{"formula": "amorphous InGaZnO4 generated with a cooling rate of 270 K/ps", "case": "O atom (bonded to 1 Ga and 3 Zn; 3.56 Å from the defect) at interstitial H (charge +1; as a hydroxyl; nearest metals In at 2.7 Å, Zn at 2.8 Å, In at 2.8 Å, In at 3.1 Å and In at 3.1 Å)", "xc": "r2SCAN", "remark": "such values missed their lab check; a learned potential made the glass; includes a lasting rearrangement of the glass; the sign means little, as η is near 1", "electric quadrupole coupling constant C_Q of the O-17 nucleus [MHz]": 2.26, "electric-field-gradient (EFG) asymmetry η": 0.91}
{"formula": "bare W(110) surface", "case": "reaction [C2H5S]* + HfCl4 → Cl* + [C2H5S]HfCl3* at a full inhibitor layer of diethyl sulfide (bound by Et2S → C2H5S* + C2H5*; 2.7 per nm²), 1.48 nm² periodic slab, gas held at 10 Pa", "xc": "transition-state theory on rev-vdW-DF2//r²SCAN+rVV10", "remark": "not checked against measurements; an unconfirmed saddle; with estimated vibrations", "log10 of the rate constant from the adsorbed state in s⁻¹ at 250 °C": 11.1}
{"formula": "amorphous TiO2 with 4.1 OH per 100 Å² of surface", "case": "reaction O-H* + Hf(NMe2)4 → O-Hf(NMe2)3* + HNMe2 (Hf(NMe2)4 = tetrakis(dimethylamido)hafnium) at a full inhibitor layer of butanethiol (bound by BuSH + OH* → C4H9S* + H2O; 2.7 per nm²), supercell area of 1.46 nm²", "xc": "HSE06-D3(BJ)//r²SCAN+rVV10", "remark": "not checked against measurements; a lower path may exist; a surface atom is drawn up, over an unknown barrier; from a constrained structure, not a true saddle; one patch of a glass that a learned potential made; the top may be a constrained point on the way into the layer", "ETS relative to the separated reactants [eV]": -0.57, "increase in TS energy caused by the inhibitor, relative to the uninhibited surface, each at its best site [eV]": 1.75}
{"formula": "zinc-blende Ge0.5Si0.5", "case": "Si-site vanadium, ordered approximant, q = -1 defect with 2 unpaired e⁻, 1E20 defects/cc, free-carrier scattering not included", "xc": "r²SCAN + T-matrix and Boltzmann transport", "remark": "this method missed its lab check on dopants that give free carriers; leaves out scattering by the defect's spin or reorientation; the real, disordered material conducts heat much less well", "lattice thermal conductivity at 300 K with defect scattering from the mass difference only [W/(m·K)]": 113, "κ_lat at 300 K with the defect modeled as a pure force-constant perturbation [W/(m·K)]": 53.5}
{"formula": "bilayer HfSe2 stacked AbC AcB with one layer rotated in plane by 180°", "case": "stacking written from the bottom layer up, anion sites capitalized", "xc": "HSE06-D3(BJ) on r²SCAN+rVV10 geometries", "remark": "not checked against measurements", "electrostatic potential offset between vacuum plateaus (top minus bottom) [mV]": 51.4}
{"formula": "hydroxylated m-HfO2(-111) with terminal and bridging OH coverages of 2.3 and 2.3 nm⁻²", "case": "C atom (bonded to H and 2 O) of intact adsorbed HCOOH, coverage = 0.76/nm2", "xc": "r²SCAN ΔSCF on r²SCAN+rVV10 geometries", "remark": "not checked against measurements; at best metastable, as a reacted form is lower", "initial-state part of the C 1s shift (relative to C bonded to H and 2 O in gaseous HCOOH) [eV]": 0.79}
{"formula": "α-Al2O3", "sg": "R-3c", "case": "Pd on Al's site, in its lowest form at each charge", "xc": "r2SCAN", "remark": "the supercell may bias an open shell's anisotropy; not checked against measurements", "lowest eigenvalue of the elastic dipole tensor in charge state -1, with the Fermi level at the VBM (positive for lattice expansion) [eV]": 10.6, "second-largest principal value of the elastic dipole tensor Pij at q = -1 with the Fermi level at the valence band edge (positive sign for expansion) [eV]": 20.9, "most positive principal value of the elastic dipole tensor for charge state -1, Fermi level pinned at the VBM (positive for an expansive defect) [eV]": 20.9}
{"formula": "pristine Ru(0001)", "case": "C atom (bonded to 2 H and 2 C; one of 2 alike) of intact adsorbed BuOH, coverage = 0.99/nm2", "xc": "r²SCAN+rVV10", "length of the shortest carbon–hydrogen bond [Å]": 1.10, "length of the longest carbon–hydrogen bond [Å]": 1.11, "r(C-C) [Å]": 1.52, "z coordinate relative to the highest non-hydrogen atom of the slab without adsorbate [Å]": 3.3}
{"formula": "SiOCH model surface of methylated a-SiO2 (2.8 Si-CH3/nm², 1.4 OH/nm²)", "case": "reaction Ru(chd)(CO)3 → Ru(chd)(CO)2* + CO (Ru(chd)(CO)3 = tricarbonyl(1,3-cyclohexadiene)ruthenium) at a full inhibitor layer of (dimethylamino)trimethylsilane (bound by SiMe3(NMe2) + H* → SiC3H9* + C2H7N; 0.7 per nm²), supercell area of 1.45 nm²", "xc": "HSE06-D3(BJ)//r²SCAN+rVV10", "remark": "not checked against measurements; a product has no bond to the surface, and might desorb; one patch of a glass that a learned potential made; the slab may have a lower form", "reaction energy before product desorption, relative to the separated reactants [eV]": 1.00, "reaction energy from the separated reactants to the separated products [eV]": 1.22}
{"formula": "the aqueous conversion of [Ni(C4H4O5)(H2O)5] (octahedral, triplet, ligand bound by 1 carboxyl O, protonated at alcohol O) to [Ni(C4H4O5)(H2O)3] (octahedral, triplet, ligand bound by 1 alcohol OH and 2 carboxyl O, protonated at coordinated alcohol O)", "case": "balanced by liquid water; ligand, in any protonation state: L-malate", "xc": "LC-ωPBE-D3(BJ)/SMD//B3LYP-D4 with no outer waters", "remark": "not checked against measurements", "standard Gibbs free energy change at 25 °C [kJ/mol]": -22.1}
{"formula": "La + Bi system (two neutral atoms in free space)", "case": "putative electronic ground state", "xc": "scalar-relativistic r²SCAN", "energy difference ΔE between the second-lowest and lowest electronic configurations found at a separation of 0.4 Å [eV]": 0.28, "energy difference ΔE between the second-lowest and lowest electronic configurations found at a separation of 0.45 Å [eV]": 0.44, "energy difference ΔE between the second-lowest and lowest electronic configurations found at a separation of 0.5 Å [eV]": 0.32, "energy difference ΔE between the second-lowest and lowest electronic configurations found at a separation of 0.6 Å [eV]": 0.76, "energy difference ΔE between the second-lowest and lowest electronic configurations found at a separation of 0.7 Å [eV]": 0.47, "energy difference ΔE between the second-lowest and lowest electronic configurations found at a separation of 0.8 Å [eV]": 0.23}
{"formula": "TaSi2 (tantalum disilicide)", "sg": "P6222", "case": "V_Ta", "xc": "RPBE", "remark": "the same calculation in r2SCAN missed its lab check on diffusion in compounds; a lower path may exist", "activation energy for migration within the ab plane [eV]": 4.98, "activation energy for diffusion in the basal plane (formation + migration), stoichiometric crystal at 300 °C [eV]": 6.75, "activation energy for migration along [001] [eV]": 4.98, "c-axis diffusion activation energy Q, E_f + Em, stoichiometric composition at 300 °C [eV]": 6.75}
{"formula": "polar o-phase (Pca21) ZrO2 (110) film with 8 layers of metal ions and vacuum on both sides", "case": "polar c axis, 3 O replaced with F (2 F per O) on each face of a 37 Å² surface cell", "xc": "one-shot HSE06 on r²SCAN+rVV10 orbitals and geometries", "remark": "not checked against measurements", "parent-crystal ΔE vs. bulk monoclinic (P21/c) [meV per cation]": 62.4}
{"formula": "amorphous InGaZnO_x (In/Ga/Zn molar ratio 2/1/2)", "case": "O atom (bonded to 2 In and 2 Zn; 2.99 Å from the defect) at an O vacancy holding one H (charge +1; as H on metal; the missing O was bonded to 1 In, 1 Ga and 1 Zn; nearest metals Ga at 1.8 Å, Zn at 1.9 Å, In at 2.2 Å, In at 3.5 Å and Ga at 3.5 Å)", "xc": "r2SCAN", "remark": "such values missed their lab check; a learned potential made the glass", "electric quadrupole coupling constant C_Q of the O-17 nucleus [MHz]": 3.57, "electric-field-gradient (EFG) asymmetry η": 0.20}
{"formula": "amorphous In-Zn oxide (In:Zn = 1:1)", "case": "In atom (bonded to 4 O at 1.99 to 2.21 Å), defect-free, quenched sample 1", "xc": "r2SCAN", "remark": "such values missed their lab check, which had only other elements; a learned potential made the glass", "¹¹⁵In C_Q [MHz]": -440, "electric-field-gradient (EFG) asymmetry η": 0.19}
{"formula": "La5Ni2Al3 intermetallic", "sg": "Cmcm", "case": "structure optimized with r2SCAN, axes chosen so that a > c > b", "xc": "r²SCAN + SOC", "ballistic-limit conductance per cross-sectional area, current crossing the (001) plane [×10¹⁵ S/m²]": 0.281, "ballistic-limit conductance per cross-sectional area, current crossing the (100) plane [×10¹⁵ S/m²]": 0.246, "ballistic-limit conductance per cross-sectional area, current crossing the (010) plane [×10¹⁵ S/m²]": 0.224, "ballistic-limit conductance per cross-sectional area, current crossing the (110) plane [×10¹⁵ S/m²]": 0.232, "ballistic-limit conductance per cross-sectional area, current crossing the (101) plane [×10¹⁵ S/m²]": 0.276, "ballistic-limit conductance per cross-sectional area, current crossing the (011) plane [×10¹⁵ S/m²]": 0.243}